At the r2SCAN level, CsKUBr6 (F-43m) shows a maximum local spin moment of 1.994 μ_B.

At the PET-MAD-S 1.6 (machine-learned potential) level, Rb2Sn3Te5 (C2/m, no. 12) (remark: without LO-TO splitting) shows a highest phonon wavenumber at q = 0 (without LO–TO splitting) of 161 cm^-1.

At the HISS+SOC level, Ti6Ge2Pt (P-62m, no. 189) (on the lattice of Ti6Ge2Si) shows an electronic DOS in a window of about ±0.2 eV centered on the Fermi energy of 0.820 states/eV per atom.

According to r²SCAN+rVV10, Hf4TiSe5Te5 (P3m1) has an average volume per atom of 27.4 A^3/atom.

At the PET-OMat-S (machine-learned potential) level, Zn2SiSe4 (Fd-3m) shows an E_f of -0.33 eV/atom.

At the PET-OMat-S (machine-learned potential) level, Mg2Sc2Co (I4/mmm, no. 139) (at 4 GPa) shows an average volume per atom of 18.9 A^3/atom.

According to LDA, Mg3Zn3S4Se2 (P3m1, no. 156) has an electron effective mass m* of 0.18 m_0.

According to BLYP, WCo5 (Cmmm, no. 65) has a net magnetization of 0.61 μ_B/atom.

At the AM05 level, Mn4FePtNi4 (P4mm, no. 99) (-0.8% biaxial strain in the (001) plane) shows an electronic DOS in a window of about ±0.2 eV centered on the Fermi energy of 0.873 states/eV per atom, a spin polarization P close to the Fermi level of -33.10 % and a maximum local spin moment of 3.419 μ_B.

According to SCAN+rVV10, NiAg6 (R-3m, no. 166) (remark: doubtful: it includes the strain energy of another functional's geometry) has an E_f of 0.17 eV/atom.

At the GW (G0W0@r²SCAN) level, KLiCd3O4 (Cm, no. 8) shows a calculated lowest direct band-gap energy E_dir of 1.871 eV.

At the HSE06+D3 level, C8H10FNO (P-1, no. 2) shows an electron effective mass m* of 3.32 m_0.